Simulation summary

When a Zn atom (neighbours O at 1.92, 1.94 and 2.03 Å; H at 1.59 Å; nearest metal Zn at 2.82 Å; 1.59 Å from the defect) at interstitial H (charge -1; as H on metal; nearest metals Zn at 1.6 Å, In at 1.8 Å, Zn at 3.0 Å, Ga at 3.2 Å and In at 3.3 Å) in amorphous phase of InGaZnO4 (270 K/ps quench) is calculated with HSE06 on r2SCAN geometries (remark: such values missed their lab check; a learned potential made the glass; usually not the lowest form at this charge; includes a lasting rearrangement of the glass), the ⁶⁷Zn quadrupolar coupling constant C_Q is 16.1 MHz and the quadrupolar asymmetry is 0.77.